r²SCAN run on LaNiPtGa2 (space group P4/nmm) finished: volume-normalised absorption cross-section of a small spherical particle in water over 400–700 nm = 22 μm²/μm³, volume-normalised absorption cross-section of a small spherical particle in water over 700–1350 nm = 5.7 μm²/μm³
r²SCAN run on RhBiSb (space group P21/c) finished: volume-normalised absorption cross-section of a small spherical particle in water over 400–700 nm = 8.2 μm²/μm³, volume-normalised absorption cross-section of a small spherical particle in water over 700–1350 nm = 3.3 μm²/μm³
r²SCAN run on TiZrN (space group C2/m, monoclinic) finished: volume-normalised absorption cross-section of a small spherical particle in water over 400–700 nm = 16 μm²/μm³, volume-normalised absorption cross-section of a small spherical particle in water over 700–1350 nm = 5.8 μm²/μm³
r²SCAN run on CuRh (space group R-3m, rhombohedral) finished: volume-normalised absorption cross-section of a small spherical particle in water over 400–700 nm = 14 μm²/μm³, volume-normalised absorption cross-section of a small spherical particle in water over 700–1350 nm = 2.6 μm²/μm³
r2SCAN+rVV10 run on MgXe2 (space group P4/nmm, tetragonal) finished: volume-normalised absorption cross-section of a small spherical particle in water over 400–700 nm = 35 μm²/μm³, volume-normalised absorption cross-section of a small spherical particle in water over 700–1350 nm = 15 μm²/μm³
r²SCAN run on Sn8AgPd2 (space group C2/m, monoclinic) finished: volume-normalised absorption cross-section of a small spherical particle in water over 400–700 nm = 11 μm²/μm³, volume-normalised absorption cross-section of a small spherical particle in water over 700–1350 nm = 2.8 μm²/μm³
r²SCAN run on Pt2Cu5 (space group C2/m) finished: volume-normalised absorption cross-section of a small spherical particle in water over 400–700 nm = 19 μm²/μm³, volume-normalised absorption cross-section of a small spherical particle in water over 700–1350 nm = 4.3 μm²/μm³
r²SCAN run on Au5HfMg4 (space group P4/mmm, tetragonal) finished: volume-normalised absorption cross-section of a small spherical particle in water over 400–700 nm = 16 μm²/μm³, volume-normalised absorption cross-section of a small spherical particle in water over 700–1350 nm = 2.9 μm²/μm³
r2SCAN+rVV10 run on Ta2PtSe4S2 (space group C2/m) finished: volume-normalised absorption cross-section of a small spherical particle in water over 400–700 nm = 7.7 μm²/μm³, volume-normalised absorption cross-section of a small spherical particle in water over 700–1350 nm = 5.2 μm²/μm³
r²SCAN run on IrCa4 (space group I4_1/amd, tetragonal) finished: volume-normalised absorption cross-section of a small spherical particle in water over 400–700 nm = 39 μm²/μm³, volume-normalised absorption cross-section of a small spherical particle in water over 700–1350 nm = 7.2 μm²/μm³
r²SCAN run on La3Ta2N6 (space group I4/mmm) finished: volume-normalised absorption cross-section of a small spherical particle in water over 400–700 nm = 4.9 μm²/μm³, volume-normalised absorption cross-section of a small spherical particle in water over 700–1350 nm = 9.4 μm²/μm³
r²SCAN run on LaY2GaC (space group P4/mmm) finished: volume-normalised absorption cross-section of a small spherical particle in water over 400–700 nm = 16 μm²/μm³, volume-normalised absorption cross-section of a small spherical particle in water over 700–1350 nm = 4.3 μm²/μm³